DFT results

PBEsol run on Cu(111) with no preadsorbed species, band of the C-O stretch of CO bonded to Mo (the higher in wavenumber of 2 such; one mode per cell) at the reacting site after the step Mo(CO)6 → Mo(CO)5* + CO*, 0.9 nm² surface cell (remark: the product may have lower forms) finished: d_avg of the bonds involved in the stretching mode = 1.154 Å